DFT results

[scalar-relativistic MP2] an isolated pair of neutral Ti and Ga atoms, lowest electronic state found, classical scattering by the repulsive part of the potential, by centre-of-mass energy (remark: not checked against measurements): diffusion cross section at 100 eV = 3.60 Å², diffusion cross section at 300 eV = 2.14 Å², diffusion cross section at 1000 eV = 1.08 Å², diffusion cross section at 3000 eV = 0.555 Å²
[scalar-relativistic Hartree-Fock] B–Cs pair (neutral atoms, isolated), lowest-lying state found, classical elastic scattering, repulsive part of the interaction, vs. relative kinetic energy (remark: not checked against measurements): diffusion cross section at 100 eV = 3.18 Å², diffusion cross section at 300 eV = 1.68 Å²
[scalar-relativistic Hartree-Fock] Be–Xe pair (neutral atoms, isolated), lowest-lying state found, classical elastic scattering, repulsive part of the interaction, vs. relative kinetic energy (remark: not checked against measurements): diffusion cross section at 100 eV = 2.96 Å², diffusion cross section at 300 eV = 1.50 Å², diffusion cross section at 1000 eV = 0.643 Å², diffusion cross section at 3000 eV = 0.260 Å²
[scalar-relativistic r2SCAN] Co–As pair (neutral atoms, isolated), lowest-lying state found, classical elastic scattering, repulsive part of the interaction, vs. relative kinetic energy (remark: not checked against measurements): diffusion cross section at 100 eV = 3.58 Å², diffusion cross section at 300 eV = 2.29 Å², diffusion cross section at 1000 eV = 1.23 Å², diffusion cross section at 3000 eV = 0.618 Å²
[scalar-relativistic MP2] an isolated pair of neutral K and Rb atoms, lowest electronic state found, classical scattering by the repulsive part of the potential, by centre-of-mass energy (remark: not checked against measurements): diffusion cross section at 100 eV = 4.62 Å², diffusion cross section at 300 eV = 2.59 Å², diffusion cross section at 1000 eV = 1.22 Å²
[scalar-relativistic CCSD(T)] isolated system of two neutral bromine atoms, lowest-lying state found, classical elastic scattering, repulsive part of the interaction, vs. relative kinetic energy (remark: not checked against measurements): diffusion cross section at 100 eV = 4.49 Å², diffusion cross section at 300 eV = 2.73 Å², diffusion cross section at 1000 eV = 1.45 Å²
[scalar-relativistic PBE0] Br–In pair (neutral atoms, isolated), lowest-lying state found, classical elastic scattering, repulsive part of the interaction, vs. relative kinetic energy (remark: not checked against measurements): diffusion cross section at 100 eV = 4.83 Å², diffusion cross section at 300 eV = 3.07 Å², diffusion cross section at 1000 eV = 1.73 Å², diffusion cross section at 3000 eV = 0.900 Å²
[scalar-relativistic Hartree-Fock] Ag–Pb pair (neutral atoms, isolated), lowest-lying state found, classical elastic scattering, repulsive part of the interaction, vs. relative kinetic energy (remark: not checked against measurements): diffusion cross section at 100 eV = 5.87 Å², diffusion cross section at 300 eV = 3.87 Å², diffusion cross section at 1000 eV = 2.22 Å², diffusion cross section at 3000 eV = 1.24 Å²
[scalar-relativistic LDA] I–Os pair (neutral atoms, isolated), lowest-lying state found, classical elastic scattering, repulsive part of the interaction, vs. relative kinetic energy (remark: not checked against measurements): diffusion cross section at 100 eV = 5.68 Å², diffusion cross section at 300 eV = 3.76 Å², diffusion cross section at 1000 eV = 2.17 Å², diffusion cross section at 3000 eV = 1.23 Å²
[scalar-relativistic PBE0] an isolated pair of neutral Ni and Sr atoms, lowest electronic state found, classical scattering by the repulsive part of the potential, by centre-of-mass energy (remark: not checked against measurements): diffusion cross section at 100 eV = 3.68 Å², diffusion cross section at 300 eV = 2.36 Å², diffusion cross section at 1000 eV = 1.35 Å², diffusion cross section at 3000 eV = 0.703 Å²
[scalar-relativistic Hartree-Fock] Hf–Au pair (neutral atoms, isolated), lowest-lying state found, classical elastic scattering, repulsive part of the interaction, vs. relative kinetic energy (remark: not checked against measurements): diffusion cross section at 100 eV = 5.44 Å², diffusion cross section at 300 eV = 3.62 Å², diffusion cross section at 1000 eV = 2.18 Å², diffusion cross section at 3000 eV = 1.29 Å²
[scalar-relativistic PBE0] Tc–Hg pair (neutral atoms, isolated), lowest-lying state found, classical elastic scattering, repulsive part of the interaction, vs. relative kinetic energy (remark: not checked against measurements): diffusion cross section at 100 eV = 5.46 Å², diffusion cross section at 300 eV = 3.51 Å², diffusion cross section at 1000 eV = 2.05 Å², diffusion cross section at 3000 eV = 1.16 Å²
[scalar-relativistic PBE0] Ar–Cs pair (neutral atoms, isolated), lowest-lying state found, classical elastic scattering, repulsive part of the interaction, vs. relative kinetic energy (remark: not checked against measurements): diffusion cross section at 100 eV = 5.27 Å², diffusion cross section at 300 eV = 3.01 Å², diffusion cross section at 1000 eV = 1.45 Å², diffusion cross section at 3000 eV = 0.701 Å²
[scalar-relativistic CCSD(T)] Sc–Tc pair (neutral atoms, isolated), lowest-lying state found, classical elastic scattering, repulsive part of the interaction, vs. relative kinetic energy (remark: not checked against measurements; less sure, as one determinant describes the pair poorly): diffusion cross section at 100 eV = 3.68 Å², diffusion cross section at 300 eV = 2.38 Å², diffusion cross section at 1000 eV = 1.32 Å²
[scalar-relativistic LDA] Na–Ge pair (neutral atoms, isolated), lowest-lying state found, classical elastic scattering, repulsive part of the interaction, vs. relative kinetic energy (remark: not checked against measurements): diffusion cross section at 100 eV = 2.83 Å², diffusion cross section at 300 eV = 1.69 Å², diffusion cross section at 1000 eV = 0.812 Å², diffusion cross section at 3000 eV = 0.371 Å²
[scalar-relativistic MP2] C–Hg pair (neutral atoms, isolated), lowest-lying state found, classical elastic scattering, repulsive part of the interaction, vs. relative kinetic energy (remark: not checked against measurements): diffusion cross section at 100 eV = 2.84 Å², diffusion cross section at 300 eV = 1.70 Å², diffusion cross section at 1000 eV = 0.857 Å², diffusion cross section at 3000 eV = 0.398 Å²
[scalar-relativistic ωB97M-V] an isolated pair of neutral K and Nb atoms, lowest electronic state found, classical scattering by the repulsive part of the potential, by centre-of-mass energy (remark: not checked against measurements): diffusion cross section at 100 eV = 4.17 Å², diffusion cross section at 300 eV = 2.50 Å², diffusion cross section at 1000 eV = 1.28 Å², diffusion cross section at 3000 eV = 0.614 Å²
[scalar-relativistic ωB97M-V] an isolated pair of neutral Ba and Ir atoms, lowest electronic state found, classical scattering by the repulsive part of the potential, by centre-of-mass energy (remark: not checked against measurements): diffusion cross section at 100 eV = 5.54 Å², diffusion cross section at 300 eV = 3.79 Å², diffusion cross section at 1000 eV = 2.25 Å², diffusion cross section at 3000 eV = 1.27 Å²
[scalar-relativistic Hartree-Fock] Cr–Tl pair (neutral atoms, isolated), lowest-lying state found, classical elastic scattering, repulsive part of the interaction, vs. relative kinetic energy (remark: not checked against measurements): diffusion cross section at 100 eV = 4.92 Å², diffusion cross section at 300 eV = 2.99 Å², diffusion cross section at 1000 eV = 1.63 Å², diffusion cross section at 3000 eV = 0.888 Å²
[scalar-relativistic Hartree-Fock] Mo–Cd pair (neutral atoms, isolated), lowest-lying state found, classical elastic scattering, repulsive part of the interaction, vs. relative kinetic energy (remark: not checked against measurements): diffusion cross section at 100 eV = 5.26 Å², diffusion cross section at 300 eV = 3.23 Å², diffusion cross section at 1000 eV = 1.83 Å², diffusion cross section at 3000 eV = 0.997 Å²
[scalar-relativistic Hartree-Fock] Se–Nb pair (neutral atoms, isolated), lowest-lying state found, classical elastic scattering, repulsive part of the interaction, vs. relative kinetic energy (remark: not checked against measurements): diffusion cross section at 100 eV = 4.74 Å², diffusion cross section at 300 eV = 2.90 Å², diffusion cross section at 1000 eV = 1.52 Å², diffusion cross section at 3000 eV = 0.811 Å²
[scalar-relativistic LDA] an isolated pair of neutral V and Ir atoms, lowest electronic state found, classical scattering by the repulsive part of the potential, by centre-of-mass energy (remark: not checked against measurements): diffusion cross section at 100 eV = 3.91 Å², diffusion cross section at 300 eV = 2.62 Å², diffusion cross section at 1000 eV = 1.53 Å², diffusion cross section at 3000 eV = 0.836 Å²
[scalar-relativistic CCSD(T)] an isolated pair of neutral Mg and Cu atoms, lowest electronic state found, classical scattering by the repulsive part of the potential, by centre-of-mass energy (remark: not checked against measurements): diffusion cross section at 100 eV = 2.82 Å², diffusion cross section at 300 eV = 1.68 Å², diffusion cross section at 1000 eV = 0.801 Å², diffusion cross section at 3000 eV = 0.367 Å²
[scalar-relativistic LDA] B–Ga pair (neutral atoms, isolated), lowest-lying state found, classical elastic scattering, repulsive part of the interaction, vs. relative kinetic energy (remark: not checked against measurements): diffusion cross section at 100 eV = 1.99 Å², diffusion cross section at 300 eV = 1.07 Å², diffusion cross section at 1000 eV = 0.484 Å², diffusion cross section at 3000 eV = 0.193 Å²
[scalar-relativistic r2SCAN] isolated system of two neutral scandium atoms, lowest-lying state found, classical elastic scattering, repulsive part of the interaction, vs. relative kinetic energy (remark: not checked against measurements): diffusion cross section at 100 eV = 3.33 Å², diffusion cross section at 300 eV = 1.92 Å², diffusion cross section at 1000 eV = 0.964 Å², diffusion cross section at 3000 eV = 0.444 Å²
[scalar-relativistic PBE0] Ar–Xe pair (neutral atoms, isolated), lowest-lying state found, classical elastic scattering, repulsive part of the interaction, vs. relative kinetic energy (remark: the same calculation in r2SCAN missed its lab check on noble gases' repulsion below 80 eV): diffusion cross section at 100 eV = 5.24 Å², diffusion cross section at 300 eV = 2.99 Å², diffusion cross section at 1000 eV = 1.45 Å², diffusion cross section at 3000 eV = 0.698 Å²
[scalar-relativistic ωB97M-V] Ne–Mg pair (neutral atoms, isolated), lowest-lying state found, classical elastic scattering, repulsive part of the interaction, vs. relative kinetic energy (remark: not checked against measurements): diffusion cross section at 100 eV = 2.27 Å², diffusion cross section at 300 eV = 1.16 Å², diffusion cross section at 1000 eV = 0.465 Å², diffusion cross section at 3000 eV = 0.185 Å²
[scalar-relativistic MP2] Be–W pair (neutral atoms, isolated), lowest-lying state found, classical elastic scattering, repulsive part of the interaction, vs. relative kinetic energy (remark: not checked against measurements): diffusion cross section at 100 eV = 2.34 Å², diffusion cross section at 300 eV = 1.32 Å², diffusion cross section at 1000 eV = 0.619 Å², diffusion cross section at 3000 eV = 0.273 Å²
[scalar-relativistic CCSD(T)] isolated system of two neutral rhenium atoms, lowest-lying state found, classical elastic scattering, repulsive part of the interaction, vs. relative kinetic energy (remark: not checked against measurements; less sure, as one determinant describes the pair poorly): diffusion cross section at 100 eV = 5.08 Å²
[scalar-relativistic PBE0] Br–Sr pair (neutral atoms, isolated), lowest-lying state found, classical elastic scattering, repulsive part of the interaction, vs. relative kinetic energy (remark: not checked against measurements): diffusion cross section at 100 eV = 4.99 Å², diffusion cross section at 300 eV = 2.94 Å², diffusion cross section at 1000 eV = 1.51 Å², diffusion cross section at 3000 eV = 0.798 Å²
[scalar-relativistic PBE0] Tc–Ag pair (neutral atoms, isolated), lowest-lying state found, classical elastic scattering, repulsive part of the interaction, vs. relative kinetic energy (remark: not checked against measurements): diffusion cross section at 100 eV = 4.84 Å², diffusion cross section at 300 eV = 3.11 Å², diffusion cross section at 1000 eV = 1.81 Å², diffusion cross section at 3000 eV = 0.993 Å²
[scalar-relativistic LDA] Ag–Sb pair (neutral atoms, isolated), lowest-lying state found, classical elastic scattering, repulsive part of the interaction, vs. relative kinetic energy (remark: not checked against measurements): diffusion cross section at 100 eV = 5.33 Å², diffusion cross section at 300 eV = 3.52 Å², diffusion cross section at 1000 eV = 1.97 Å², diffusion cross section at 3000 eV = 1.08 Å²